According to HSE06, F on O's site in amorphous InGaZnO4 of low density (5.53 g/cm³) (at an O site originally bonded to Ga at 1.86 Å, Zn at 1.94 Å, In at 2.32 Å, In at 2.40 Å) (remark: a learned potential made the glass; not checked against measurements; one site in one model) has a ΔE_rxn of O vacancy filling (½F2 reference, charge 0 → +1, EF = EC, negative when favored) of -4.32 eV and a ΔE_rxn of O vacancy filling (½F2 reference, charge +2 → +1, EF = EC, negative when favored) of -4.48 eV.